Computed values

Zr8Au2GaPd (P422) | r2SCAN meta-GGA | ΔE_f -0.45 eV/atom
Co3Mn (P-6m2) | DFT-LDA (remark: doubtful) | ΔE_f -0.02 eV/atom
IrPd2Ge4 (P-1) | PET-MAD-S 1.6 (machine-learned potential) | ΔE_f -0.29 eV/atom
GaAlSe2 (I4/mcm) | rSCAN | ΔE_f -0.69 eV/atom